Computed values

compound & symmetry & system & functional & remark & offset ΔQ of the potential energy curve minima for charge states -2 and -3 [amu^½ Å] & maximum atomic displacement between charge states -2 and -3 [angstrom] \\
\hline
monoclinic hafnium(IV) oxide & #14 & pair made of a H interstitial defect and a Hf-site vacancy, net spin 1 μB at charge -2 and 0 μB at charge -3 & DD-r2SCAN & one charge is never the lowest (negative U) & 3.62 & 0.57 \\